DFT results

- Sc4O3Se2S(100) slab (C2), 8.8 Å thick film: DFT-PBE (remark: doubtful: the cells may differ in a second way, such as a distortion that only some of them made, so their differences needn't come from the stated change) ⟨d_NN⟩ 2.167 Å, slab thickness between the outermost nuclei 8.970 Å, minimum atomic pair distance r_min 1.982 Å
- thallium fluoride-I (P4/nmm), ultrathin sheet, layer number N = 1: HSE06@PBE calculated E_gap 4.56 eV
- hafnium zirconium selenide (Hf3ZrSe8) (C2/m), ultrathin sheet, layer number N = 1: PBE0@PBE calculated E_g^dir 2.098 eV
- Ge3Si5 (R3m), V_{Ge}^0 defect (site 1 of 3), in the silicon-rich limit, using a cell of 32 atoms: DFT-PBE (remark: doubtful) formation energy E_f 3.25 eV
- tin lead silicide (SnPbSi6) (R3m): PBE+SOC (remark: doubtful: it includes the strain energy of another functional's geometry) ΔH_f 0.25 eV atom⁻¹
- gallium aluminum arsenide (GaAl5As6) (C2/m), (100) surface, 20.0 Å thick film: DFT-PBE surface energy γ 0.53 J m⁻²
- nickel diarsenide, slab model of the (001) surface, around 9 angstroms thick, outermost nickel swapped out for iron: DFT-PBEsol workfunction 4.70 eV
- TaMo (Pm-3m): DFT (LDA) N(E) within ~0.4 eV of E_F 0.661 states/eV per atom
- yttrium oxychloride, ultrathin sheet: DFT-PBEsol ionization potential (IP) 7.30 eV
- cadmium zinc oxide (CdZnO2) (Cmmm): MACE-MPA-0 (machine-learned potential) isotropic shear modulus μ (Hill approximation) 23.65 GPa, Young's modulus (Voigt–Reuss–Hill average) 65.82 GPa
- AlSb (F-43m), neutral Sb-on-Al antisite, 32-atom cell, Al-rich: LAK (remark: doubtful: it includes the strain energy of another functional's geometry) formation energy E_f 2.76 eV
- intermetallic CaCdSn (P31m), V_{Sn}^0 defect (next to 3 Ca and 6 Cd), 27-atom cell, μ_i = μ_i(pure element): PET-MAD-S 1.6 (machine-learned potential) formation energy E_f 1.60 eV
- Bi2Sb2S3Te3 (Cm): PET-OMat-S+D3(BJ) (machine-learned potential) ΔH_f -0.25 eV atom⁻¹
- Hf2S2TeSe, sheet: DFT-r2SCAN frequency of the highest optical mode at Γ in the computed cell 299.9 1/cm
- W2MoS4Se2, ultrathin sheet: DFT-PBEsol unit-cell edge length a 3.186 Å, b 16.54 Å, distance between the outermost atomic planes 3.299 Å
- Zr2Si3Ge (C2): DFT-PBE V/N 17.1 Å3/atom